According to DFT-r2SCAN, calcium replacing magnesium in Mg3RhPd2Ga3 [#189] (1 in 9) has a substitution energy of -0.14 eV.

According to PET-OMat-S (machine-learned potential), zinc replacing gallium in Ga2SiS [#122] (1 in 20) has a substitution energy of 0.38 eV.

At the DFT-PBEsol level, germanium replacing gallium (site 1 of 3) in In3Ga3P5As [#6] (1 in 6) shows a substitution energy of 1.20 eV.

According to r2SCAN+D3(BJ), N substituting for S in MgCu2SiS2Se2 [C2] (1 in 8) has a substitution energy of 1.55 eV.